| crystal | symmetry | case | functional | remark | result |
|---|---|---|---|---|---|
| Cs2Sc2Bi2S | I4/mmm | - | DFT (r2SCAN) | - | cell volume per atom 35.6 Å³ per atom |
| tetragonal Co1 Cr13 Ir2 | P4/mmm | fixed Fe₁₃CoIr₂ cell | DFT-PBEsol | doubtful | elastic stiffness coefficient c13 171.7 GPa; elastic stiffness coefficient c33 423.4 GPa; elastic stiffness coefficient c44 142.4 GPa; maximum local spin moment 1.404 μB; Poisson's ratio (Hill) 0.282; longitudinal wave speed cL in a polycrystal 6.521 km s⁻¹ |